{"compound": "a Ge dangling bond (backed by three Ge) near the interface of GeO2 on Ge(001)", "system": "1.5 Å into the Ge from interface 2, total charge +1, reaction: Ge-H + H on an anion → bare Ge + H2", "method": "HSE06", "remark": "one path at one site in one model; not checked against measurements", "ΔE_TS relative to a lone neutral dangling bond, H2 gas and a hole at E_v of Ge [eV]": 0.81}